| Crystal | Case | Functional | Remark | Polarization switching barrier [meV per 10-atom cell] |
|---|---|---|---|---|
| CuBiP2Se6 monolayer isostructural with monolayer CuInP2S6 | fixed-lattice homogeneous switching | PBEsol | not checked against measurements | 36.62 |